Simulation summary

compound	case	functional	remark	0 K thermochemical threshold energy [eV]
gas-phase dissociative ionization e⁻ + PhPO3H2 → C6H6O2P⁺ (SMILES O=[P](O)c1ccccc1) + OH + 2 e⁻	parent molecule: phenylphosphonic acid	r2SCAN-D4//ωB97X-D3(BJ)	not checked against measurements	11.73
the gas-phase dissociative ionization e⁻ + AlMe2 → AlMe⁺ + CH3 + 2 e⁻	-	B2GP-PLYP-D3(BJ)//ωB97X-D3(BJ)	not checked against measurements	9.53
gas-phase dissociative electron attachment e⁻ + tBu → Me2C=CH2 + H⁻	parent molecule: tert-butyl radical	B2GP-PLYP-D3(BJ)//ωB97X-D3(BJ)	not checked against measurements	0.97
gas-phase dissociative ionization e⁻ + Zr(NH2)2(NMe2)2 → Zr(NH2)2(NMe2) + NMe2⁺ + 2 e⁻	-	ωB97M-V//ωB97X-D3(BJ)	not checked against measurements; a ground state's spin is unsure; the ion is taken intact, though it has a lower isomer	12.55
reaction B(SH)2(g) + e⁻ → B(SH)(g) + SH⁻(g)	-	r2SCAN-D4//ωB97X-D3(BJ)	not checked against measurements	1.63
gas-phase ion-pair formation e⁻ + AlMe2(OH) → AlMe(OH)⁺ + CH3⁻ + e⁻	-	r2SCAN-D4//ωB97X-D3(BJ)	not checked against measurements	10.10
the gas-phase dissociative ionization e⁻ + GeOF2 → GeF2⁺ + O + 2 e⁻	-	ωB97M-V//ωB97X-D3(BJ)	not checked against measurements; unsure, as CCSD(T) disagrees	14.27
dissociative (e,2e) ionization of gas-phase MoBr2(CO) to CO⁺ and neutral MoBr2	-	ωB97M-V//ωB97X-D3(BJ)	not checked against measurements	15.24
gas-phase dissociative ionization e⁻ + InCl2(StBu) → InCl(StBu) + Cl⁺ + 2 e⁻	-	ωB97M-V//ωB97X-D3(BJ)	not checked against measurements	16.84
ion-pair production in the gas phase (e + HCS → CH⁺ + S⁻ + e)	-	PBE0-D3(BJ)//ωB97X-D3(BJ)	not checked against measurements	15.09
gas-phase dissociative electron attachment e⁻ + Zr(CF3)(OMe)3 → Zr(OMe)3⁻ + CF3	-	ωB97M-V//ωB97X-D3(BJ)	not checked against measurements	3.08
ion-pair production in the gas phase (e + SiHFClBr → SiHFCl⁺ + Br⁻ + e)	-	r2SCAN-D4//ωB97X-D3(BJ)	not checked against measurements	8.89